| formula | symmetry | case | functional | remark | result |
|---|---|---|---|---|---|
| the reaction cyclo[CH(O)CHCHCHCHCH]* + O* → cyclo[CCHCH(O)CHCHCH]* + OH* on Ir(211) | - | - | optB88-vdW//rev-vdW-DF2 | not checked against measurements | reaction energy (each species adsorbed separately) 0.57 eV |
| aqueous-phase complexation reaction Hf(OH)₄(H₂O)₂ + C₆H₈O₇ ⇌ Hf(C₆H₅O₇)(OH)(H₂O)₃ + 2 H₂O | - | ligand, in any protonation state: citrate | ωB97M-V/SMD//B3LYP-D4 with 12 explicit outer waters | not checked against measurements, and ωB97M-V/SMD's mean absolute error on binding constants is 1.8 log units | log10 of the equilibrium constant at 25 °C 14.9; standard Gibbs energy of reaction at 25 °C -84.9 kJ/mol |
| low-density amorphous InGaZnO₄ (5.24 g/cm³) | - | In atom (neighbours O at 2.06, 2.13, 2.13, 2.17 and 2.21 Å; nearest metal Zn at 2.91 Å; 6.48 Å from the defect) at an O vacancy holding one H (charge 0; as H on metal; the missing O was bonded to 1 In, 1 Ga and 1 Zn; nearest metals Zn at 1.9 Å, In at 2.3 Å, Ga at 3.2 Å, In at 3.7 Å and In at 3.8 Å) | HSE06 on r²SCAN geometries | a learned potential made the glass; it may ionize in a larger cell; this form is never the stable one in HSE06 | net s spin on the atom (in its PAW sphere) 0.018 electrons; net p spin on the atom (in its PAW sphere) 0.001 electrons; net d spin on the atom (in its PAW sphere) 0.000 electrons |
| reaction Al(dmap)I2* → Al(dmap)I* + I* on Al/Ni-terminated NiAl(110) | - | dmap: 1-dimethylamino-2-propoxide | optB88-vdW//rev-vdW-DF2 | this method puts whole depositions too far uphill; a bond is so stretched that an adsorbate may be little more than its pieces | reaction energy (each species adsorbed separately) -0.62 eV |
| clean Si-Co-Si trilayer-terminated CoSi₂(111) | - | surface Co atom (bonded to 7 Si, and to Hf of the adsorbate; 0.6 Å below the adsorbate-free surface's top heavy atom; one of 3 alike) beside intact adsorbed Hf(NEtMe)4, coverage 0.91 × 10¹⁴ cm⁻² | PBEsol ΔSCF on r²SCAN+rVV10 geometries | its lab check passed, but had no case like this | core-level Co 2p3/2 binding-energy shift (relative to the substrate's own line) -0.16 eV |
| gas-phase electron-impact dissociative ionization Zn(NCO) + e⁻ → Zn⁺ + NCO + 2e⁻ | - | - | CCSD(T)//ωB97X-D3(BJ) | not checked against measurements | thermochemical threshold energy at 0 K 11.40 eV |
| gas-phase dissociation GeMeCl3⁺ → GeCl3 + CH3⁺ | - | - | ωB97M-V//ωB97X-D3(BJ) | not checked against measurements | dissociation energy at 0 K 2.36 eV |
| amorphous phase of In-Ga-Zn-O with 3:1:2 cation stoichiometry | - | Ga atom (bonded to 4 O at 1.82 to 1.90 Å), pristine, quenched model 2 | r²SCAN with semicore states | such values missed their lab check; a learned potential made the glass | quadrupole coupling C_Q of ⁷¹Ga 11.3 MHz |
| beta-Ga₂O₃ | - | V_O–V_O complex, O sites: CN = 3 to Ga, d_avg = 1.91 Å, and CN = 3 to Ga, d_avg = 1.87 Å, M = 1 μB (q = +3), 0 μB (q = +2), metastable at q = +3 | DFT (r2SCAN) | one charge is never the lowest (negative U); the pair isn't bound at some charges; one charge would lose its carrier to a band | mass-weighted displacement ΔQ between the charge states (+3/+2) 4.28 amu^½ Å; largest displacement of an atom between the charge states (+3/+2) 0.33 Å |
| α-quartz SiO2 | P3221 | Mg on Si's site next to a vacancy of O, charge +1, spin 1/2, about C1 symmetry | PBEsol on HSE06 geometries | HSE06, which gave the structure, may spread the hole too far | net spin on all the Mg atoms -0.01 electrons; net spin on all the O atoms 1.01 electrons; net spin on all the Si atoms -0.01 electrons |
| SiH2Cl2 adsorbed on Si-terminated PtSi(011) (axes b < a < c) | - | - | detailed balance with unit sticking on r²SCAN+rVV10//rev-vdW-DF2 | the same calculation in rev-vdW-DF2 missed its lab check on binding energies | log10 of the desorption rate constant in s⁻¹ (200 °C) 11.9; log10 of the desorption rate constant in s⁻¹ (300 °C) 12.5; log10 of the desorption rate constant in s⁻¹ (400 °C) 12.8 |
| an isolated pair of neutral Cl and Re atoms | - | lowest electronic state found, spin-unrestricted | scalar-relativistic CCSD(T) | unlike r2SCAN's | net number of unpaired spins (1.4 Å apart) 0.00 |
| clean Mo(110) surface after uptake of 4.8 N atoms/nm² | - | 0.84 nm² slab cell | r²SCAN+rVV10 | from a provisional projection | mean N-Mo ICOHP (added N bonded to 3 Mo) -5.63 eV; mean N-Mo bond order ICOBI (added N bonded to 3 Mo) 0.84 |
| gaseous AlCl2(OtBu)⁻ | - | doublet, anion of: (tert-butoxo)dichloroaluminium | ωB97X-D3(BJ) | - | Hirshfeld charge on the Al atom 0.16 e; Hirshfeld charge on each Cl atom -0.36 e; Hirshfeld charge on the tert-butoxo ligand -0.43 e; Hirshfeld spin population on the Al atom 0.79; Hirshfeld spin population on each Cl atom 0.08; Hirshfeld spin population on the tert-butoxo ligand 0.05 |
| TiN(100) (clean surface) | - | bis(cyclopentadienyl)ruthenium adsorbed on a full inhibitor layer of butylphosphonic acid (bound by BuPO3H2 → PC4H10O3* + ½ H2; 5.6 per nm²), in-plane cell area 1.78 nm² | r²SCAN+rVV10 | not checked against measurements; its electronic state is in doubt | molecular adsorption energy (negative if bound) -0.45 eV |
| isolated Cu⁰–Nb⁰ atom pair | - | lowest-energy state found, μ > 0 for Nb(δ+) polarity | scalar-relativistic r²SCAN | - | dipole moment (0.3 Å apart) 0.38 D; dipole moment (0.35 Å apart) 2.57 D; dipole moment (0.4 Å apart) 4.07 D; dipole moment (0.45 Å apart) 3.99 D; dipole moment (0.5 Å apart) 3.27 D; dipole moment (0.6 Å apart) 4.11 D |
| S_Mo defect 2.4 Å beneath the Si-terminated (110) surface of Mo₃Si | - | - | rev-vdW-DF2 | this method missed its lab check on pure metals | substitution energy (S taken from gaseous H2S minus H2, Mo returned to solid Mo) 1.69 eV; segregation energy (from the like site 4.1 Å deep, negative if this site is favored) 0.17 eV |
| F-covered monoclinic HfO₂(1̄11), 18.3 F atoms/nm² | - | ligand transfer F* + SiCl3(CH3) → Cl* + SiFCl2(CH3), which hands Cl to a top Hf atom (originally bonded to 5 F and 3 O), 1.31 nm² slab cell | rev-vdW-DF2//r²SCAN+rVV10 | not checked against measurements; the starting site has a lower form; the surface is metastable, as it has a lower form | adsorption energy before reaction (negative if bound) -0.37 eV; reaction energy (from the separated reactants to the adsorbed products, before desorption) -0.03 eV; reaction energy (from the separated reactants to the separated products, in the surface's lowest form found) -0.05 eV |
| reaction Ru(C6H6)(tmm)(g) + 11 O3(g) → Ru(s) + C6H6(g) + 4 CO2(g) + 11 O2(g) + 3 H2O(g) | - | tmm: trimethylenemethane | ωB97M(2) with measured sublimation enthalpies | the same calculation in ωB97M-V missed its lab check | reaction enthalpy at 298 K -45.51 eV |
| anatase cell of 8 TiO₂ units with gallium replacing 2 of the titanium atoms and 2 Li in the interstices | - | lowest-energy arrangement identified, zero stress, space group P1̄, ideal anatase cell setting with a ≤ b | DFT (PBEsol) | the same calculation in PBEsol on the r2SCAN+rVV10 structure missed its lab check | optical permittivity along a 6.17; optical permittivity along b 5.79; optical permittivity along c 5.54 |
| isolated Mg⁰–Zn⁰ atom pair | - | lowest-energy electronic state found | scalar-relativistic r²SCAN | - | highest occupied orbital energy (1.8 Å apart) -3.84 eV; highest occupied orbital energy (2 Å apart) -3.91 eV; highest occupied orbital energy (2.2 Å apart) -4.01 eV; highest occupied orbital energy (2.4 Å apart) -4.12 eV; highest occupied orbital energy (2.6 Å apart) -4.23 eV; highest occupied orbital energy (2.8 Å apart) -4.34 eV |
| amorphous Al2O3 with 7.2 OH per nm² | - | reaction Ru(tmm)(CO)3 → Ru(tmm)(CO)2* + CO (Ru(tmm)(CO)3 = tricarbonyl(trimethylenemethane)ruthenium) at a full inhibitor layer of butylphosphonic acid (bound by BuPO3H2 + OH* → PC4H10O3* + H2O; 5.4 per nm²), 1.11 nm² cell | optB88-vdW//r²SCAN+rVV10 | not checked against measurements; a structure isn't fully relaxed; a surface atom is drawn up, over an unknown barrier; from a constrained structure, not a true saddle; one patch of a glass that a learned potential made; the reference layer relaxed to a lower form; the slab has a lower form | transition-state energy (relative to the separated reactants) 15.06 eV; activation barrier (from the adsorbed state) 15.80 eV; shift of the transition-state energy by the inhibitor (inhibited less uninhibited surface, each at its best site) 14.49 eV |
| isolated Ge⁰–Cd⁰ atom pair | - | spin treatment: unrestricted, state: lowest found | scalar-relativistic r²SCAN | - | expectation value of S² (1.4 Å apart) 2.01; expectation value of S² (1.5 Å apart) 2.01; expectation value of S² (1.6 Å apart) 2.01; expectation value of S² (1.8 Å apart) 2.01; expectation value of S² (2 Å apart) 2.01; expectation value of S² (2.2 Å apart) 2.01 |
| β-Si3N4(0001) with 6.0 F and 6.0 NH per nm² | - | Al atom (in C2H6Al; bonded to 2 C, and to F of the surface) of reacted AlMe3 (split into C2H6AlF (with F from the slab, with no bond to the surface) and CH3 (on Si)), coverage 0.67 × 10¹⁴ cm⁻² | PBEsol ΔSCF on r²SCAN+rVV10 geometries | its lab check passed, but had no case like this; its calibration, in a metal, may not carry over; other products may be lower | core-level Al 2p3/2 binding energy (from the vacuum level of the adsorbate-free surface, calibrated to one measured line) 79.62 eV |
| amorphous phase of In-Ga-Zn-O with 1:1:2 cation stoichiometry | - | In atom (neighbours O at 2.06, 2.13, 2.16, 2.32 and 2.34 Å; nearest metal Zn at 2.98 Å; 2.13 Å from the defect) at an O vacancy (charge +1; the missing O was bonded to 2 In, 1 Ga and 1 Zn; nearest metals Ga at 1.9 Å, In at 2.1 Å, Zn at 2.5 Å, In at 2.7 Å and Ga at 3.0 Å) | LAK on r²SCAN geometries | a learned potential made the glass; this form is never the stable one in HSE06 | net s spin on the atom (in its PAW sphere) 0.025 electrons; net p spin on the atom (in its PAW sphere) 0.023 electrons; net d spin on the atom (in its PAW sphere) 0.007 electrons |
| Cl substituting for Al at the coincidence interface of Al-terminated θ-CuAl2(001) with Ti(0001) | - | one solute atom per 1.08 nm², matched at 3:15 surface cells, rotated by 15°, Ti strained by 0.1% and -3.6% | DFT (PBEsol) | not checked against measurements; an idealized interface, with no sites tried inside the Ti; the partner has distorted; the interface was relaxed in a higher electronic state | segregation energy from a substitutional site in bulk CuAl2 (negative if bound) (most stable site) -1.65 eV |
| monoclinic (P21/c) HfO2 with Pb on 9.38% of the cation sites and compensating vacancies on 4.69% of the O sites | - | stress-free, one quasi-random Hf29Pb3O61 cell | r²SCAN+rVV10 | not checked against measurements | Hill bulk modulus 148 GPa; Hill shear modulus 86 GPa |
| amorphous In-Zn oxide (In:Zn = 1:5) | - | O atom (bonded to 1 In and 3 Zn at 1.94 to 2.12 Å), defect-free, quenched sample 2 | r²SCAN with semicore states | such values missed their lab check; a learned potential made the glass | quadrupole coupling C_Q of ¹⁷O 1.91 MHz |
| the gas-phase dissociation PtCl3 → PtCl2 + Cl | - | - | ωB97M-V//ωB97X-D3(BJ) | not checked against measurements | bond dissociation energy at 0 K 1.83 eV |
| amorphous HfO2 on monolayer WSe2 | - | Hf atom (bonded to 7 O at 1.98 to 2.34 Å; 2.0 Å from the defect's centre; 2.9 Å into the amorphous HfO2 from the interface) at an O dangling bond (backed by two Hf) (charge -1; 1.6 Å into the amorphous HfO2 from the interface) in a stack | HSE06 ΔSCF on HSE06+D3(BJ) geometries | atoms' shifts narrowly missed their lab check; one small model of the interface; the frozen core made Hf's shifts 21% too large in test molecules | core-level Hf 4f binding-energy shift (relative to the same atom without the defect) -0.62 eV |
| H-passivated Si(110), one H per top Si | - | reaction Si-H* + MoO2Cl2 → Si-MoO2Cl* + HCl (ligand exchange on a hydrogen-ended surface), in-plane supercell area 1.25 nm² | HSE06-D3(BJ)//r²SCAN+rVV10 with a CCSD(T) cluster correction | not checked against measurements | activation barrier (from the adsorbed state) 1.77 eV; reverse barrier (from the adsorbed products) 0.98 eV; overall barrier (largest rise from any state to a later one, desorption included) 1.77 eV |
| zinc-blende SiGe | - | V_Si defect, chemically ordered alloy, total spin moment of 3 μ_B in the -1 charge state and 2 μ_B in the -2 charge state | DD-r²SCAN | the spin is unsure; such values missed their lab check | vertical emission energy if radiative (electron capture at charge -1) 0.10 eV; vertical photoionization energy (electron release from charge -2) 0.43 eV; vertical emission energy if radiative (hole capture at charge -2) 0.66 eV; vertical photoionization energy (hole release from charge -1) 0.99 eV |